DFT results

| compound | method | nearest-neighbour distance to S at the preferred adsorption site [Å] | height above the topmost atom of the clean surface at the most stable adsorption site [Å] | Bader charge at the preferred adsorption site [e] | absolute Hirshfeld spin moment of the adatom at its most stable site [μB] |
|---|---|---|---|---|---|
| a single Nb adatom on monolayer MoS2 | r²SCAN+rVV10 | 2.37 | 1.44 | 1.11 | 2.63 |